r2SCAN+rVV10 run on Pt2Ge (10-11) on top of Sb2Se3 (100) finished: shortest distance across = 2.43 Å, interface dipole = 0.37 eV
r2SCAN+rVV10 run on Pt (110) on top of trigonal Si3N4 (10-10) finished: shortest distance across = 2.07 Å, interface dipole = -0.89 eV
r2SCAN+rVV10 run on FeNi (100) on top of GaSb (110) finished: shortest distance across = 2.42 Å, interface dipole = 0.03 eV
r2SCAN+rVV10 run on P4/mmm MnIr(112) on Pnnm PtO2(010) finished: shortest distance across = 1.86 Å, interface dipole = -3.20 eV
r2SCAN+rVV10 run on Pm-3m LaCd(110) on F-43m BeTe(110) finished: shortest distance across = 2.93 Å, interface dipole = -0.74 eV
r2SCAN+rVV10 run on TaB2 (10-12) on top of ZnF2 (100) finished: shortest distance across = 2.00 Å, interface dipole = -1.17 eV
r2SCAN+rVV10 run on Pm-3m BaNbO3(111) on P63mc GaN(11-20) finished: shortest distance across = 1.86 Å, interface dipole = -0.34 eV
r2SCAN+rVV10 run on Pd2B (010) on top of LaScO3 (100) finished: shortest distance across = 1.37 Å, interface dipole = 1.31 eV